DFT results

tetragonal rutile VO2(0 0 1) surface, 5.6 Å film by DFT-PBEsol → density of states N(E) averaged over approximately EF ± 0.2 eV 0.499 states/eV per atom, spin polarization ratio near the Fermi energy 93.37 %, largest atomic spin magnetic moment 1.097 μ_B
Tl (P63/mmc), (11-20) surface, 10.3 Å film by DFT-PBEsol (remark: doubtful) → density of states N(E) averaged over approximately EF ± 0.2 eV 0.550 states/eV per atom
CoNiGeSi, (001) film, about 9 Å thick (on the ordered crystal's own axes) by DFT (LDA) → density of states N(E) averaged over approximately EF ± 0.2 eV 0.460 states/eV per atom
δ-TiH2 (Fm-3m), (111) surface, 17.9 Å film by DFT-PBE → density of states N(E) averaged over approximately EF ± 0.2 eV 0.675 states/eV per atom
CoCrSi2(1 0 0) surface (P2_1, No. 4), 13.7 Å film by DFT-PBE → density of states N(E) averaged over approximately EF ± 0.2 eV 0.787 states/eV per atom, spin polarization ratio near the Fermi energy 5.63 %, largest atomic spin magnetic moment 1.419 μ_B
face-centered cubic Pt(0 0 1) surface, 6.0 Å film by PBE+rVV10L → density of states N(E) averaged over approximately EF ± 0.2 eV 1.907 states/eV per atom
PbSnSSe (P3m1) by DFT-r2SCAN → density of states N(E) averaged over approximately EF ± 0.2 eV 0.042 states/eV per atom
RuCoNiSi6 (Imm2, No. 44) by DFT (LDA) → density of states N(E) averaged over approximately EF ± 0.2 eV 0.393 states/eV per atom
Ti2O, (10-10)-oriented film, about 10 Å thick by DFT-PBE → density of states N(E) averaged over approximately EF ± 0.2 eV 1.249 states/eV per atom
Sn2Si3C2Ge3 (R3m, No. 160) by DFT-r2SCAN → density of states N(E) averaged over approximately EF ± 0.2 eV 0.157 states/eV per atom
NiSi2 (Fm-3m), (110) surface, 13.5 Å film by DFT-PBE → density of states N(E) averaged over approximately EF ± 0.2 eV 0.309 states/eV per atom
MoP2 (C2/m), (100) surface, 14.7 Å film by DFT-PBE → density of states N(E) averaged over approximately EF ± 0.2 eV 0.339 states/eV per atom
MoSiC2 (P3m1, No. 156) by r2SCAN+rVV10 → density of states N(E) averaged over approximately EF ± 0.2 eV 0.285 states/eV per atom, average Fermi velocity 3.668 10⁵ m/s
W2MoSi6 (C2/m, No. 12) by DFT-PBE → density of states N(E) averaged over approximately EF ± 0.2 eV 0.090 states/eV per atom
TiVO4(0 1 0) surface (Cmmm, No. 65), 9.7 Å film by DFT (LDA) → density of states N(E) averaged over approximately EF ± 0.2 eV 0.380 states/eV per atom, spin polarization ratio near the Fermi energy 85.71 %, largest atomic spin magnetic moment 1.002 μ_B
Au3Cu(1 1 1) surface (Pm-3m, No. 221), 6.9 Å film by PBE+D3 (remark: doubtful: the k-mesh, or the interpolation on it, may be too coarse) → density of states N(E) averaged over approximately EF ± 0.2 eV 0.435 states/eV per atom